Simulation summary

| compound | symmetry | functional | result |
|---|---|---|---|
| ordered PdSe₀.₅S₁.₅ | Pc | DFT (PBEsol) | a-axis lattice constant 7.415 Å; unit-cell edge length b 5.533 Å; c-axis lattice parameter 5.623 Å; crystallographic density D_x 5.587 g cm⁻³; ⟨d_NN⟩ 2.218 Å; angle β between the conventional lattice vectors a and c 90.63 ° |
| Hf₂SnGeO₈ | I-4m2 | DFT (PBEsol) | a-axis lattice constant 6.703 Å; c-axis lattice parameter 6.513 Å; crystallographic density D_x 7.675 g cm⁻³; ⟨d_NN⟩ 1.888 Å; mean Ge–neighbor distance (4 nearest neighbors) 1.764 Å |